Simulation summary

compound & space group & theory & E_form [eV atom⁻¹] \\
\hline
trigonal NNaSr2 & P-3m1, no. 164 & r²SCAN & -0.51 \\
ullmannite-type BiIrTe & - & rev-vdW-DF2 & -0.20 \\
cubic Ni3Sb4Th3 & I-43d, no. 220 & r²SCAN & -1.00 \\
AlBrCl & C2/m & r2SCAN+rVV10 & -1.28 \\
rhombohedral InNiO3 & R3, no. 146 & r2SCAN+U & -1.39 \\
Li2SrNi2Si2 & R-3m & r²SCAN & -0.34 \\
orthorhombic Cd2O4Ti & Pbam, no. 55 & HSE06 & -1.95 \\
hexagonal LiSi8 & P-6m2, no. 187 & r²SCAN & 0.07 \\
cubic GaSe3Th3 & Pm-3m, no. 221 & r2SCAN+rVV10 & -1.52 \\
cubic AlBeRu2 & Fm-3m, no. 225 & PBE & -0.33 \\
rhombohedral As2HfO7 & R-3, no. 148 & r²SCAN & -2.05 \\
orthorhombic InMg2Sr & Cmcm, no. 63 & r²SCAN & -0.30 \\